When dissociation of adsorbed CH3CH(CH3)CH3 into CH3CH(CH2)CH3* and H* on Al-terminated RuAl(100) is calculated with r2SCAN+rVV10//rev-vdW-DF2 (remark: not checked against measurements), the energy change of the surface reaction, each species adsorbed on its own is 0.34 eV.
When the reaction CH3C(O)NCH2* + O* → CH3C(O)NCH* + OH* on Ni(111) is calculated with rev-vdW-DF2 (remark: not checked against measurements), the energy change of the surface reaction, each species adsorbed on its own is 0.28 eV.
We ran optB88-vdW//rev-vdW-DF2 on the reaction Ru(EtCp)(dmpd)* + O* → Ru(cyclo[C(CH2CH3)CCHCHCH])(dmpd)* + OH* on Ru(10-15) (dmpd: 2,4-dimethylpentadienyl) (remark: this method puts whole depositions too far uphill) and found that its energy change of the surface reaction, each species adsorbed on its own is -0.98 eV.
When the cyclo[CCHCHCHCH](a) → cyclo[CCCHCHCH](a) + H(a) step on a TaSi2(10-12) slab with Si termination is calculated with RPBE//rev-vdW-DF2 (remark: not checked against measurements; the surface itself rearranges), the energy change of the surface reaction, each species adsorbed on its own is 0.03 eV.
When the reaction cyclo[CH2CH2CH2CH2CH2]* → cyclo[CH2CH2CH2CH2CH]* + H* on Si-terminated MnP-type RhSi(011) (axes b < a < c) is calculated with rev-vdW-DF2 (remark: not checked against measurements), the energy change of the surface reaction, each species adsorbed on its own is -0.32 eV.
We ran optB88-vdW//rev-vdW-DF2 on the conversion of Ta(NH)I2* + H* to Ta(NH)I* + HI* on the N termination of ε-TaN(10-11) (remark: this method puts whole depositions too far uphill) and found that its energy change of the surface reaction, each species adsorbed on its own is 2.45 eV.
We ran rev-vdW-DF2 on r2SCAN+rVV10 geometries on the reaction As-As + H2O → As-OH + H-As of one molecule with one As-As bond in As2Se3 (amorphous) (at one 2.52 Å bond picked for a low transition state, with the attacked As bonded to 2 Se and 1 As, and the leaving As to 2 Se and 1 As at angles of 86° and 96° to the bond) (remark: the same calculation in r2SCAN+rVV10 missed its lab check on reaction energies; a learned potential made the glass; other bonds change too; includes a lasting rearrangement of the glass) and found that its reaction energy relative to the gas-phase molecule and the pristine glass (negative = exothermic) is 0.50 eV.
We ran rev-vdW-DF2//r2SCAN+rVV10 on the reaction Ru(tmm)(CO)3 → Ru(tmm)(CO)2* + CO* (Ru(tmm)(CO)3 = tricarbonyl(trimethylenemethane)ruthenium) at a full inhibitor layer of pivalic acid (bound by tBuCOOH → C5H9O2* + ½ H2; 3.4 per nm²) on clean (111) surface of copper (cell footprint 1.48 nm²) (remark: not checked against measurements; the inhibitors move aside, over an unknown barrier) and found that its reaction energy before product desorption, relative to the separated reactants is 1.33 eV.
When the reaction CH2* → CH* + H* (decomposition of an adsorbed fragment; the group's H moves to a surface Si atom that is two bonds from its site) bridging the two atoms of one dimer (Si and Si) on otherwise clean Si(001)-(2×1) surface (cell cross-section 2.36 nm² parallel to the surface) is calculated with RPBE//r2SCAN+rVV10 (remark: not checked against measurements), the E_rxn is 0.67 eV.
When I abstraction from adsorbed cyclo[C(CH2CH3)(SiI)CHCHCHCH] giving adsorbed cyclo[C(CH2CH3)(Si)CHCHCHCH] and adsorbed I on Ru/Si-terminated CsCl-type RuSi(110) is calculated with RPBE//rev-vdW-DF2 (remark: not checked against measurements), the energy change of the surface reaction, each species adsorbed on its own is 0.04 eV.
When the reaction CH3CNHCH3* → CH3CNHCH2* + H* on Ni-terminated δ-Ni2Si(100) (axes b < a < c) is calculated with optB88-vdW//rev-vdW-DF2 (remark: not checked against measurements), the energy change of the surface reaction, each species adsorbed on its own is 0.26 eV.
We ran r2SCAN+rVV10 on the reaction MoF6 → MoF5* + F* on amorphous TiO2 surface with an OH density of 4.1 nm⁻² (cell footprint 1.46 nm²) (remark: not checked against measurements; one patch of a glass that a learned potential made) and found that its reaction energy to the adsorbed products relative to the separated reactants (annealed surface) is -1.30 eV.